- rhombohedral zinc indium gallium oxide (ZnInGaO4) (#160), interstitial manganese (Mn(i)): r2SCAN with HSE06 band edges (remark: a lower state may be missing; the guest may have taken a host atom's site; a further charge may be stable) q_max (stable charge states) 4 e
- cubic In2O3, nickel on the indium site (Ni(In)), charge -1, spin 1, on the In site with 6 O at a mean 2.18 Å, about S6 symmetry: DD-PBE0 on HSE06 geometries N↑ − N↓ summed over all In atoms 0.01 electrons, N↑ − N↓ summed over all Ni atoms 1.75 electrons, N↑ − N↓ summed over all O atoms 0.24 electrons
- BBB* → B2* + B* on Rh(211): r2SCAN+rVV10//rev-vdW-DF2 (remark: not checked against measurements; the surface itself rearranges; the slab's lower magnetic state isn't used) reaction energy with each species adsorbed separately -0.43 eV
- F-atom loss on electron ionization of gaseous IF6 (products: IF5⁺ + F + 2 e⁻): ωB97M-V//ωB97X-D3(BJ) (remark: not checked against measurements) minimum energy thermochemically required for the reaction at 0 K 13.65 eV
- *NbBr2 → *NbBr + *Br on NbSi2(10-12) (Si-terminated): harmonic transition-state theory on RPBE//rev-vdW-DF2 (remark: the surface itself rearranges) log10 of the forward rate coefficient in s⁻¹ at 200 °C 13.0, log10 of the forward rate coefficient in s⁻¹ at 300 °C 13.1, log10 of the forward rate coefficient in s⁻¹ at 400 °C 13.1
- m-O2Zr, zirconium vacancy (V(Zr)), charge -3, spin 1/2, about C1 symmetry, nucleus: Zr with 7 O at 2.06 to 2.28 Å, 4.08 Å from the atom with the most spin: DD-PBE0 on HSE06 geometries (remark: this charge is never the stable one; the isotropic part is numerically unsure by about 3 MHz; the isotropic part lacks core polarization) ⁹¹Zr Fermi contact term A_iso -10.9 MHz
- amorphous In-Ga-Zn oxide (In:Ga:Zn = 4:2:3), Zn atom (neighbours O at 1.95, 1.99, 2.01 and 2.19 Å; nearest metal Zn at 2.77 Å; 2.56 Å from the defect) at an O vacancy (charge +2; the missing O was bonded to 2 In, 1 Ga and 1 Zn; nearest metals Ga at 2.0 Å, In at 2.1 Å, In at 2.5 Å, Zn at 2.6 Å and Zn at 3.2 Å): r2SCAN ΔSCF (remark: not checked against measurements; a learned potential made the glass; without the cell's charged background, about 0.2 eV higher per unit of positive charge) ΔBE(Zn 2p) relative to the Zn mean in the defect-free film 0.96 eV
- AuAl (P21/m), 0.2 at.% excess Al, cell with β = 92°: RPBE + dilute-defect thermodynamics (remark: the same calculation in r2SCAN missed its lab check on diffusion in compounds; a lower path may exist) effective activation energy at 300 °C of diffusion by the Au vacancy, formation plus migration (across (001)) 1.38 eV, effective activation energy at 300 °C of diffusion by the Al antisite-vacancy pair, formation plus migration (across (001)) 1.25 eV, effective activation energy at 300 °C of diffusion by the Au antisite-vacancy pair, formation plus migration (across (001)) 3.59 eV, effective activation energy at 300 °C of diffusion by the divacancy, formation plus migration (across (001)) 1.89 eV, effective activation energy at 300 °C of diffusion by the Al interstitial, formation plus migration (across (001)) 1.97 eV
- OH on the bare tungsten (110) surface, coverage 0.88 per nm², intact: r2SCAN+rVV10 distortion energy of the surface on adsorption 0.12 eV, ΔE_def of the adsorbate 0.01 eV, E_int between the deformed adsorbate and surface -4.55 eV, change in nonlocal dispersion energy on adsorption -0.15 eV, change in zero-point vibrational energy on adsorption 0.14 eV, top harmonic vibrational wavenumber of the adsorbate 3759 cm-1
- amorphous In-Zn-O with In:Zn = 1:3, O atom (bonded to 2 In and 2 Zn; 2.84 Å from the defect) at an O vacancy holding one H (charge +1; as H on metal; the missing O was bonded to 4 Zn; nearest metals Zn at 1.7 Å, Zn at 2.0 Å, Zn at 2.4 Å, Zn at 2.6 Å and Zn at 3.4 Å): HSE06 on r2SCAN geometries (remark: such values missed their lab check; a learned potential made the glass; includes a lasting rearrangement of the glass) electric quadrupole coupling constant C_Q of the O-17 nucleus -2.96 MHz
- amorphous InGaZnO_x (In/Ga/Zn molar ratio 2/2/1), O atom (of a hydroxyl; neighbours In at 2.23 Å (which has 6 O), In at 2.25 Å (6 O); H at 0.986 Å; 0.99 Å from the defect) at interstitial H (charge -1; as a hydroxyl; nearest metals Ga at 2.3 Å, In at 2.6 Å, In at 2.7 Å, Ga at 2.7 Å and In at 2.9 Å): HSE06 ΔSCF on r2SCAN geometries (remark: a learned potential made the glass; the structure isn't a minimum in HSE06; metals trap two of the electrons, and in HSE06 such forms are almost never as stable as charge +1; without the cell's charged background, about 0.2 eV higher per unit of positive charge) ΔBE(O 1s) relative to the O mean in the defect-free film 0.09 eV
- the fourth transition state in the aqueous cleavage of the Ge-Si bond of GeHF2-SiH3 (a cluster model of SiGe) by F⁻, 3 further explicit waters, etchant at 1 mol/L, associative path; at this point: 2 H transfers: ωB97M-V/SMD//B3LYP-D4 charge of the central Ge in Knizia's intrinsic atomic orbital scheme 1.62 e, partial charge on the leaving silicon from intrinsic atomic orbital analysis -0.22 e
- alpha-Al2O3, interstitial hydrogen neighboring germanium on the aluminum site (H(i)–Ge(Al)), charge -1, spin 1/2, about C3 symmetry, nucleus: Al with 6 O at 1.90 to 1.93 Å, 2.99 Å from the atom with the most spin: PBEsol on HSE06 geometries ²⁷Al quadrupolar coupling constant 1.46 MHz, net unpaired spin inside the atomic Voronoi polyhedron -0.001 electrons
- two-atom system of uncharged N and Te in free space, lowest electronic state found, head-on collision, by centre-of-mass energy: scalar-relativistic ωB97M-V (remark: not checked against measurements) r_min at 1 eV 1.503 angstrom, r_min at 3 eV 1.445 angstrom, r_min at 10 eV 1.323 angstrom, r_min at 30 eV 1.154 angstrom, r_min at 100 eV 0.910 angstrom, r_min at 300 eV 0.671 angstrom
- wurtzite-structure Al0.75Sc0.25N with 16.7% of its cation sites occupied by Y, stress-free, one quasi-random Al28Sc12Y8N48 cell: DFT-LDA static dielectric constant perpendicular to c at fixed strain 10.69, ε33^S (static) 15.21
- Si(100)-(2×1) slab fully F-capped at the dimers, one F per dimer atom, etch step (*Si)SiF3 → *SiF + SiF2(g) (SiF2 leaving; once the site has reacted with 2 F2; Ge in place of one of the site's Si neighbours), 1.18 nm² cell: HSE06-D3(BJ)//r2SCAN+rVV10 (remark: r2SCAN+rVV10 missed its lab check on barriers) Ea 2.29 eV, reverse barrier from an intermediate 0.09 eV, overall activation barrier including product desorption (maximum energy increase from any state to a subsequent one) 2.59 eV
- Mo at the (20-21)[1-210] symmetric tilt grain boundary of hcp Ru, one solute atom per 0.72 nm²: GGA-PBEsol (remark: only its sign in r2SCAN was checked against measurements) Rice-Wang change in cleavage work per impurity atom (negative when embrittling), impurity left in place on cleavage 0.13 eV
- clean TiN(100) surface, reaction [C2H3O2]* + Hf(NMe2)4 → NMe2* + [C2H3O2]Hf(NMe2)3* (Hf(NMe2)4 = tetrakis(dimethylamido)hafnium) at a full inhibitor layer of acetic acid (bound by AcOH → C2H3O2* + ½ H2; 5.6 per nm²), 1.78 nm² cell, gas at 10 Pa: transition-state theory on rev-vdW-DF2//r2SCAN+rVV10 (remark: not checked against measurements; from a constrained structure, not a true saddle; its electronic state is in doubt; with estimated vibrations) log10 of the forward rate constant from the adsorbed state (s⁻¹) at 250 °C -25.6
- an N vacancy near the interface of pseudomorphic Al0.5Ga0.5N on GaN(0001), 6.2 Å into the GaN from interface 2, the N face, (000-1), of GaN against Al0.5Ga0.5N, at a site bonded to 4 Ga: HSE06 hybrid DFT (remark: one site in one model; a metastable level; this method missed its lab check) ε_vert(+3→+2) − E_VBM(GaN) 1.44 eV, Franck-Condon relaxation energy in charge state +2 after the vertical transition from +3 0.94 eV, ε_vert(+2→+3) − E_VBM(GaN) -0.35 eV, Franck-Condon relaxation energy in charge state +3 after the vertical transition from +2 0.85 eV, configuration-coordinate difference ΔQ between the +3 and +2 charge states 3.9 amu^½ Å
- the product complex of the gas-phase reaction Al(CH3CH(CH3)O)(CH3)2 + SiH(OSiH3)3 → AlH(CH3CH(CH3)O)(CH3) + Si(CH3)(OSiH3)3, singlet; second reactant: a molecular model of a hydride; surface modeled: silica: ωB97M-V//ωB97X-D3(BJ) (remark: not checked against measurements) relative enthalpy ΔH at 298 K (isolated reactants taken as zero) -112.1 kJ/mol
- gas-phase dissociation InEtCl2 → InEtCl + Cl: B2GP-PLYP-D3(BJ)//ωB97X-D3(BJ) (remark: not checked against measurements) bond dissociation energy at 0 K 3.83 eV
- amorphous InGaZnO_x (In/Ga/Zn molar ratio 2/1/1), O atom (neighbours Ga at 1.85 Å (which has 4 O), In at 2.14 Å (5 O), In at 2.16 Å (4 O), In at 2.62 Å (6 O); 2.67 Å from the defect) at interstitial H (charge -1; as H on metal; nearest metals In at 1.9 Å, In at 1.9 Å, In at 2.9 Å, Zn at 3.3 Å and Ga at 3.4 Å): LAK on r2SCAN geometries (remark: such values missed their lab check; a learned potential made the glass; usually not the lowest form at this charge) electric quadrupole coupling constant C_Q of the O-17 nucleus 3.75 MHz, electric field gradient asymmetry parameter 0.46
- cubic calcium fluoride (CaF2) (#225), interstitial nitrogen (N(i)): DD-RSH-CAM (remark: a lower state may be missing; this method missed its lab check on levels) E_ZPL (hole capture, initial charge 0) 6.79 eV, dFC (hole capture, initial charge state 0) 2.47 eV, peak emission energy Eem for hole capture at charge 0 (if radiative) 4.32 eV, luminescence band width at 300 K for capture of a hole by the defect with charge 0 1.02 eV
- clean RuAl(110) surface, O atom (in C3H9OSi; bonded to Si, and to 2 Al and Ru of the surface) of reacted SiMe3(OMe) (split into C3H9OSi (on Al and Ru) and CH3 (on Al and Ru)), coverage 1.00 per nm²: RPBE ΔSCF on r2SCAN+rVV10 geometries (remark: not checked against measurements; other products may be lower) core-level O 1s binding-energy shift (relative to O bonded to C and Si in gaseous SiMe3(OMe), after adding the adsorbate-free surface's work function) -1.62 eV